Computed values

Formula  Symmetry  Case  Theory  Remark  Result
SiO<sub>2</sub>  P3<sub>1</sub>21  α-quartz structure, in biaxial tension in (11-20), equal strains in the plane, free along its normal  r2SCAN  -  strain energy (at 0.8% biaxial strain) 0.5 meV/atom; strain energy (at 2% biaxial strain) 3.3 meV/atom; strain energy (at 4% biaxial strain) 13.3 meV/atom; strain energy (at 4.5% biaxial strain) 17.0 meV/atom; strain energy (at 5% biaxial strain) 21.1 meV/atom; strain energy (at 6% biaxial strain) 31.4 meV/atom
CsCl-structured IrAl(110) dosed with 4.0 Cl atoms per nm² at random positions and annealed  -  mean of 2 samples, 101 Å² surface cell  PBEsol + Boltzmann transport  the same calculation in r2SCAN missed its lab check on pure metals; a wider cell would probably scatter more  diffuseness 1 - p of electron scattering (share of drift momentum lost, 0 if specular) 0.435; added resistivity times thickness per surface of a thick film (averaged over current directions) 17.77 μΩ cm nm; added resistivity times thickness per surface of a thick film (current along [001]) 11.89 μΩ cm nm; added resistivity times thickness per surface of a thick film (current along [1-10]) 23.47 μΩ cm nm
gaseous GeBr2I2  -  name: dibromodiiodogermane  CCSD(T)//ωB97X-D3(BJ)  -  vertical ionization energy 9.70 eV
gas-phase reaction GeMe3(dmae) → GeMe3 + dmae  -  dmae: 2-dimethylaminoethoxo  PBE0-D3(BJ)  not checked against measurements  bond dissociation enthalpy at 298 K 360.4 kJ/mol; reaction entropy at 298 K and 1 bar 196 J/(mol K)